Simulation summary

Formula; Space group; System; Theory; Remark; Result
LaBiAl2O6; R32; -; DFT (PBE); -; hole mass (harmonic mean over directions) 1.870 m_e
CaZn3O4; Amm2; -; WC; doubtful; hole mass (harmonic mean over directions) 0.754 m_e
ordered In0.25Ga0.75Te0.5Se0.5; P3m1; (0001) biaxial strain, ε = -1%; PBE+D3(BJ); -; "hole mass (harmonic mean over directions) 0.147 m_e; energy relative to the unstrained cell 1.716 meV/atom; mean in-plane stress, positive in tension -0.902 GPa"
tetragonal ZrOS; P4/nmm; -; r2SCAN meta-GGA; -; hole mass (harmonic mean over directions) 0.498 m_e